Simulation summary

We ran r²SCAN+rVV10 on GaN(10-10) with 4.1 × 10¹⁴ NH2 cm⁻² replaced by Cl, starting from one NH2 per top Ga and one H per top N (cell area 0.99 nm²) and found that its mean atoms-in-molecules (AIM) charge by Bader partitioning for added Cl with Ga coordination number 1 is -0.65 e and its average Cl–Ga bond length of added Cl bonded to 1 Ga is 2.218 angstrom.
We ran r²SCAN+rVV10 on hydroxylated monoclinic ZrO2(001) with 7.5×10¹⁴ bridging OH/cm², after adsorbing 1.9×10¹⁴ HCl/cm² (cell area 1.07 nm²) and found that its mean atoms-in-molecules (AIM) charge by Bader partitioning for added Cl with Zr coordination number 1 is -0.74 e and its average Cl–Zr bond length of added Cl bonded to 1 Zr is 2.600 angstrom.
We ran r²SCAN+rVV10 on 4H-SiC(000-1):H (one H per top C atom) following adsorption of 6.1 H per square nanometre (cell area 0.98 nm²) (remark: a rebuilt layer, which a real surface needn't reach; on the hexagonally stacked one of this polytype's two terraces) and found that its mean atoms-in-molecules (AIM) charge by Bader partitioning for added H with Si coordination number 1 is -0.70 e and its average H–Si bond length of added H bonded to 1 Si is 1.488 angstrom.